{"compound": "Cr3 Ru1", "space_group": "#123", "method": "r2SCAN", "average interband ε₂ between 800 and 2500 nm": 32}
{"compound": "Cr2 Si2 Th1", "space_group": "#139", "method": "r2SCAN", "average interband ε₂ between 800 and 2500 nm": 15}
{"compound": "Cs4IrH6", "space_group": "R-3c", "method": "r²SCAN+rVV10", "average interband ε₂ between 800 and 2500 nm": 1.8}
{"compound": "Co2 Ru1 Zr8", "space_group": "#12", "method": "r2SCAN", "average interband ε₂ between 800 and 2500 nm": 44}
{"compound": "Ir2 Mg2 Si1", "space_group": "#15", "method": "r2SCAN", "average interband ε₂ between 800 and 2500 nm": 37}
{"compound": "Ag2 La2 Pt15", "space_group": "#166", "method": "r2SCAN", "average interband ε₂ between 800 and 2500 nm": 53}
{"compound": "Ag1 Pd4 Pt15", "space_group": "#123", "method": "r2SCAN", "average interband ε₂ between 800 and 2500 nm": 59}
{"compound": "AgRhTe4", "space_group": "P2/m", "method": "r²SCAN+rVV10", "average interband ε₂ between 800 and 2500 nm": 30}
{"compound": "Ge4 Hf3 Ni4", "space_group": "#71", "method": "r2SCAN", "average interband ε₂ between 800 and 2500 nm": 31}
{"compound": "Ti4NbN", "space_group": "C2/c", "method": "r2SCAN", "average interband ε₂ between 800 and 2500 nm": 49}
{"compound": "Sc6 Zn5", "space_group": "#71", "method": "r2SCAN", "average interband ε₂ between 800 and 2500 nm": 27}
{"compound": "Pt1 Si1 Ta1", "space_group": "#62", "method": "r2SCAN", "average interband ε₂ between 800 and 2500 nm": 24}
{"compound": "Ru6 Sn1 Ta5", "space_group": "#10", "method": "r2SCAN", "average interband ε₂ between 800 and 2500 nm": 27}
{"compound": "Ta4 W3", "space_group": "#166", "method": "r2SCAN", "average interband ε₂ between 800 and 2500 nm": 17}
{"compound": "Rh2 Si3 Ti3", "space_group": "#63", "method": "r2SCAN", "average interband ε₂ between 800 and 2500 nm": 30}
{"compound": "As1 Hf1 P1 Ti1", "space_group": "#164", "method": "r2SCAN", "average interband ε₂ between 800 and 2500 nm": 35}
{"compound": "As1 S3 Te4 Y8", "space_group": "#166", "method": "r²SCAN+rVV10", "average interband ε₂ between 800 and 2500 nm": 24}
{"compound": "Sc3CuIn3Si2", "space_group": "P-62m", "method": "r2SCAN", "average interband ε₂ between 800 and 2500 nm": 29}
{"compound": "Cu4 Sb4 Sr3", "space_group": "#71", "method": "r2SCAN", "average interband ε₂ between 800 and 2500 nm": 6.5}
{"compound": "Ni6 Ti1 V1", "space_group": "#187", "method": "r2SCAN", "average interband ε₂ between 800 and 2500 nm": 47}
{"compound": "Hf3Ni2AuZn3", "space_group": "P-62m", "method": "r2SCAN", "average interband ε₂ between 800 and 2500 nm": 28}
{"compound": "Ir1 Pt1", "space_group": "#129", "method": "r2SCAN", "average interband ε₂ between 800 and 2500 nm": 98}
{"compound": "ZrNi3", "space_group": "R-3m", "method": "r2SCAN", "average interband ε₂ between 800 and 2500 nm": 30}
{"compound": "ScBe5", "space_group": "P6/mmm", "method": "r2SCAN", "average interband ε₂ between 800 and 2500 nm": 17}